Computed values

1. gas-phase abstraction Ni(Me-amd)2 + CH3 → Ni(CH3NC(CH2)NCH3)(Me-amd) + CH4, Me-amd: N,N'-dimethylacetamidinate: ωB97X-D3(BJ) partial atomic charge (Hirshfeld) on Ni in product 1 0.21 e, C-H bond length in the second product (bond formed by the reaction) 1.10 Å, MBO(C–H) for the new bond in the second product 1.00, Hirshfeld atomic charge of C in the second reaction product -0.17 e